Simulation summary

| formula | system | functional | remark | result |
|---|---|---|---|---|
| diamond cubic Si | Al–Au complex (Al_Si–Au_Si), charge +1, spin 1/2, about Cs symmetry, nucleus: Si with 4 Si at 2.35 to 2.36 Å, 3.74 Å from the atom with the most spin, mean of 2 alike | DD-PBE0 on HSE06 geometries | the isotropic part lacks core polarization | A_iso(²⁹Si) -11.4 MHz; b(²⁹Si) (A∥ = a + 2b) -4.16 MHz |
| β-Si3N4(0001) with NH2 and NH coverages of 6.0 and 6.0 nm⁻² | band of the antisymmetric Si-H stretch of SiH2 bonded to I and N (one mode per cell) at the reacting site after the step N-H* + SiH2I2 → N-SiH2I* + HI, supercell cross-section 1.5 nm² | rev-vdW-DF2 | not checked against measurements; the product may have lower forms | IR intensity per cell with the field normal to the surface 0.6 km/mol |
| free-standing HfO2 slab (parent phase: monoclinic P21/c, orientation: (-101), cation layers: 8) | double-sided NH3 adsorption, 3 per side per 35 Å² cell | r2SCAN+rVV10 | not checked against measurements; some molecules are loosely bound and turn easily; sensitive to the arrangement of H; the k-mesh can miss a band edge | ionisation energy I measured to the upper of the slab's two vacuum levels 4.70 eV; surface ionization potential on the side where the vacuum level lies lower 4.19 eV |
| cleavage of the Sc–N bond by aqueous F⁻ in the Sc(OH)2(H2O)-NHSc(OH)2(H2O) cluster model of ScN | 3 additional explicit water molecules, 1 M etchant, pathway in which the metal first binds the incoming group | B3LYP-D4/C-PCM | this method missed its lab check; the metal has fewer neighbors than in many solids, so may react far more easily than its film; the metal may hold too few waters; ωB97M-V's barriers on metals are below measured ones; forms with a further bridge, which can be much lower, were left out | Gibbs free energy increase at 25 °C between the two points that define the ωB97M-V barrier 44.9 kJ mol⁻¹ |